Within r2SCAN meta-GGA, substitutional Co on Ni sites at the NiAl(110)/TaN(0001) interface (WC-type TaN, Ta-terminated) (interfacial solute density of one atom per 1.51 nm², 13:20 surface cells in coincidence at 16.1°, TaN side strained by 1.5% and -0.6%) (remark: this method missed its lab check; an idealized interface, with no sites tried inside the TaN; the host has moments that may be an artifact; its electronic state is unsure; the conductor would break within itself first) is found to have a Rice-Wang change in cleavage work per impurity atom (negative when embrittling), impurity left on the TaN side of the cleaved interface of 0.90 eV and a change in interfacial work of separation ΔW_sep per area, solute on the TaN side after fracture of 0.10 J/m^2. tantalum atom replacing aluminum at the Σ3 [11̄0](112) symmetric tilt grain boundary in IrAl of CsCl type (Γ = 1/0.88 atoms/nm²) was studied in r2SCAN meta-GGA (remark: not checked against measurements), where its free-surface minus interface segregation energy per solute atom (Rice-Wang, negative = embrittling), with the solute at its as-cleaved surface site equals 0.24 eV, its solute-induced change in work of separation, without solute migration to a more stable surface site equals 0.04 J/m^2 and its surface binding energy of the solute with respect to a substitutional site in bulk IrAl, solute left in place on cleavage, negative for binding equals -0.71 eV. Hf solute at the Σ5(210)[001] STGB in bcc Mo (Γ = 1/0.89 atoms/nm²) was studied in GGA-PBEsol (remark: only its sign in r2SCAN was checked against measurements), where its solute-induced change in the work of separation per solute atom in the Rice-Wang model, lowest-energy site on either fracture surface (negative = embrittling) equals -0.39 eV. Within RPBE, Ta at the Σ7 (321)[-111] symmetric tilt grain boundary in fcc Ir (one solute atom per 0.83 nm²) (remark: only its sign in r2SCAN was checked against measurements) is found to have a free-surface minus interface segregation energy per solute atom (Rice-Wang, negative = embrittling), with the solute at its as-cleaved surface site of 0.28 eV. Within RPBE, Ti substituting for Co at the coincidence interface of Si-terminated CoSi2(111) with Ru(0001) (one solute atom per 0.86 nm², matched at 7:13 surface cells, rotated by 5.2°, Ru strained by 2% and 2%) (remark: the same calculation in r2SCAN missed its lab check; an idealized interface, with no sites tried inside the Ru; the conductor would break within itself first) is found to have a change in Griffith work of interfacial separation per solute atom (Rice-Wang, negative if embrittling), solute on the ruthenium fracture surface of 0.88 eV. Pb-segregated Mo(001)/TiN(001) coincidence interface (interfacial solute density of one atom per 0.79 nm², 8:9 surface cells in coincidence at 45°, TiN side strained by -0.7% and -0.7%) was studied in GGA-PBEsol (remark: the same calculation in r2SCAN missed its lab check; an idealized interface, with no sites tried inside the TiN), where its change in Griffith work of interfacial separation per solute atom (Rice-Wang, negative if embrittling), solute on the molybdenum fracture surface equals -2.38 eV. Mo solute at the Σ5(310)[001] STGB in bcc W (Γ = 1/0.79 atoms/nm²) was studied in r2SCAN meta-GGA (remark: only its sign was checked against measurements), where its solute-induced change in the work of separation per solute atom in the Rice-Wang model, lowest-energy site on either fracture surface (negative = embrittling) equals -0.33 eV and its segregation-induced change in ideal work of fracture per unit area, solute at its most stable site on either fracture surface equals -0.07 J/m^2. Within r2SCAN meta-GGA, Ga at the Cu(111)/TaN(0001) coincidence interface with N-terminated WC-type TaN (interfacial solute density of one atom per 0.66 nm², 4:3 surface cells in coincidence at 30°, TaN side strained by -0.6% and -0.6%) (remark: this method missed its lab check; an idealized interface, with no sites tried inside the TaN; the fracture surfaces are metastable) is found to have a change in Griffith work of interfacial separation per solute atom (Rice-Wang, negative if embrittling), solute on the copper fracture surface of -0.44 eV and a change in work of separation per unit area (solute on the Cu fracture surface) of -0.11 J/m^2. Pd at the fcc Cu Σ17(410)[001] symmetric tilt grain boundary (Γ = 1/0.79 atoms/nm²) was studied in r2SCAN meta-GGA (remark: only its sign was checked against measurements), where its solute-induced change in the work of separation per solute atom in the Rice-Wang model, lowest-energy site on either fracture surface (negative = embrittling) equals 0.36 eV and its segregation-induced change in ideal work of fracture per unit area, solute at its most stable site on either fracture surface equals 0.07 J/m^2. Within GGA-PBEsol, titanium substituting for silicon at the Σ5 (210)[001] symmetric tilt grain boundary in fluorite NiSi₂ (Γ = 1/1.30 atoms/nm²) (remark: not checked against measurements; the fracture surfaces are metastable; the cut leaves faces that lie above the crystal's plain ones) is found to have a free-surface minus interface segregation energy per solute atom (Rice-Wang, negative = embrittling), with the solute at its as-cleaved surface site of 1.25 eV. Within GGA-PBEsol, interfacial Sn in the Ru(0001)/Ti-TiN(111) coincidence interface (Ti-terminated TiN) (interfacial solute density of one atom per 1.01 nm², 16:13 surface cells in coincidence at 13.9°, TiN side strained by 0.3% and 0.3%) (remark: the same calculation in r2SCAN missed its lab check; an idealized interface, with no sites tried inside the TiN; the conductor would break within itself first) is found to have a Rice-Wang change in cleavage work per impurity atom (negative when embrittling), impurity left on the TiN side of the cleaved interface of -0.86 eV.